Calculated properties

CuTaN2 (space group R-3m)
functional: DFT (r2SCAN)
me*: 0.34 mₑ

In2CS (space group I-42d)
functional: DFT-PBEsol
me*: 0.07 mₑ

CaMg3P2N6 (space group P1)
functional: HLE17
me*: 0.42 mₑ

Cd3Se2Te (space group I-4m2)
functional: SCAN
me*: 0.08 mₑ